With CCSD(T) embedded in RPA+, we obtain for Bᵢ migration in HfO₂ (polar orthorhombic, 1- charge state) (remark: this method missed its lab check) a migration barrier along [1 0 0] of 1.19 eV.
With HSE06 hybrid DFT, we obtain for the H–N complex (Hᵢ–N_O) in α-Al₂O₃ (remark: N_O–H_i(+4) may not be converged; the host may rearrange around N_O–H_i(+4); shallow levels aren't counted) a highest stable charge state q_max of 4 e.
Calculations on a Li-for-Sr substitution (LiSr) in Sr₄RhTaO₈ (space group Cmmm) (site 4j at 0 0.15 0.5) with r²SCAN with HSE06 band edges (remark: further charges may be stable) yield a photoluminescence linewidth at room temperature for recombination of a conduction-band electron with the defect in charge state 0 of 0.56 eV.
Calculations on the (101̄2) surface of CaZrRuO₆ (space group P3̄1c) (top layer O, then O and O) with r2SCAN meta-GGA yield an azimuthally averaged tensile surface stress of 0.0 N/m.
With r²SCAN with HSE06 band edges, we obtain for a Ba vacancy defect (VBa) in BaGa₂Ge₂O₈ (space group P2₁/c) a zero-phonon line (ZPL) for electron capture at q = -1 of 3.03 eV, a structural relaxation energy after a defect of charge -1 captures an electron of 1.25 eV, a mean energy of the phonons coupled to electron capture by a center of charge -1 of 61 meV, a HR factor S, lower limit (e⁻ capture, charge state -1) of 20.5, a classical barrier for electron capture by multiphonon emission at a center of charge -1 of 0.64 eV and a peak photon energy emitted if electron capture by the -1 charge state is radiative of 1.79 eV.
With HSE06 hybrid DFT, we obtain for the (111̄) surface of NiS₆F₂ (space group C2/m) (top layer 2 S, then F, from the bulk band edges) an electron affinity of 3.7 eV.
With r2SCAN meta-GGA, we obtain for Si in dilute solid solution in L1₂-ordered Pt₃Ag (remark: it replaces Ag; with a chemical potential of -0.16 eV for the replaced atom) a ΔH_sol (elemental solute reference) of -1.25 eV.
Calculations on CmBr₄ (space group P1̄) with r²SCAN+rVV10 yield a monolayer EA of 5.01 eV, a monolayer thickness between outermost atomic centers of 4.02 Å, a bulk interlayer spacing of 6.68 Å and a shortest interlayer contact of 3.74 Å.
With r²SCAN with HSE06 band edges, we obtain for a Li-for-Mg substitution (LiMg) in Ca₃MgO₄ (space group Cmmm) (remark: further charges may be stable) an E(0/-1) - E_VBM of 0.80 eV and an E_CBM - E(0/-1) of 4.81 eV.
With HSE06 hybrid DFT, we obtain for Pd4Te3Br4 (space group P-1) a calculated monolayer bandgap E_g of 1.53 eV.
With r2SCAN meta-GGA, we obtain for the (100) surface of orthorhombic MnFeP (space group Pnma) (top layer Mn, then Fe) an on-site magnetic moment μ of the outermost Mn atoms of 3.43 μB and an on-site magnetic moment μ of the outermost Fe atoms of 2.04 μB.
With r2SCAN meta-GGA, we obtain for Cu-vacancy-assisted migration of Cu-site Ta in Cu (space group Fm3̄m) (fcc) a migration barrier for 3D diffusion of 0.76 eV, a highest transition-state energy among solute hops of 0.76 eV, an activation energy of diffusion of 1.89 eV, an E_form(vacancy) of 1.18 eV and a vacancy–solute binding energy (positive values indicate attraction) of 0.05 eV.
Calculations on a chemically disordered alloy of Bi₂S₂.₂₅Se₀.₇₅ (space group Pnma) with r²SCAN+rVV10 yield an alloy mixing energy E_mix of 5.9 meV atom⁻¹, a symmetric Margules parameter W of 0.053 eV per shared site, a mass per unit volume of 7.02 g cm⁻³ and a relative volume deviation from Vegard's law of 0.3 %.
Calculations on RbKPb₂As₂ (space group P3m1) with r²SCAN+rVV10 yield an E_f of -0.5 eV per atom.
With r2SCAN meta-GGA, we obtain for the (001) surface of Ba2Cu2ThS5 (space group C2/m) (ending in half a plane of S over BaS, from the bulk band edges) an electron affinity of 4.6 eV.
With r²SCAN with HSE06 band edges, we obtain for Mg on Li's site in Li8Ta2O9 (space group P-1) (site 2i at 0.29 0.63 0.05) (remark: further charges may be stable) a number of unpaired electrons in the +1 charge state of 0.00 and a number of unpaired electrons in the 0 charge state of 1.
Calculations on the (100) surface of ZrTi₄N (space group C2/c) (top layer Zr, then Ti and, on the other side, top layer Ti, then Ti and N) with r2SCAN meta-GGA yield a surface energy γ̄ (mean of top and bottom surfaces) of 2.03 J/m^2 and an average isotropic surface stress (positive = tensile) of 1.7 N/m.
With DD-RSH-CAM, we obtain for Sr on Ag's site in AgCuGa2Te2Se2 (space group C2) an E(+1/0) - E_VBM of 1.53 eV and an E_CBM - E(+1/0) of 0.00 eV.
Calculations on the (111) surface of monoclinic BiScO₃ (top layer a half-occupied layer of O, then Bi) with r2SCAN meta-GGA yield an azimuthally averaged tensile surface stress of 0.7 N/m.
With r²SCAN+rVV10 with HSE06 band edges, we obtain for an Al-for-In substitution (AlIn) in InBr₃ (space group R3̄) (in the growth that favours it most) (remark: further charges may be stable) a charge-state 0 formation energy (E_F at the VB maximum) of 0.07 eV.
With r2SCAN meta-GGA, we obtain for the (110) surface of Y₂Pt₂In (space group P4/mbm) (top layer a half-occupied layer of In, then Y) a γ_surf of 1.4 J/m^2.
Calculations on C₁₀H₁₁CoNO₈ (space group P2₁) with r²SCAN+rVV10 yield a monolayer EA of 4.71 eV, a monolayer thickness between outermost atomic centers of 12.24 Å, a bulk interlayer spacing of 10.86 Å and a shortest interlayer contact of 1.52 Å.
With HSE06 hybrid DFT, we obtain for the (110) surface of CoSO4 (space group Pnma) (ending in O over O, from the bulk band edges) an electron affinity of 3.8 eV.
With r²SCAN with HSE06 band edges, we obtain for a Pm-for-Zn substitution (PmZn) in Zn₄P₆ON₁₂ (space group I4̄3m) (remark: further charges may be stable) a zero-phonon line (ZPL) for hole capture at q = 0 of 3.89 eV, a relaxation energy for hole capture in charge state 0 of 1.26 eV, an average vibrational quantum for hole capture by a center of charge 0 of 52 meV, a Huang–Rhys factor (lower bound) for hole capture in the 0 charge state of 24.2, a classical nonradiative hole-trapping barrier (defect charge 0 before capture) of 1.38 eV and an emission peak energy for radiative hole capture in charge state 0 of 2.63 eV.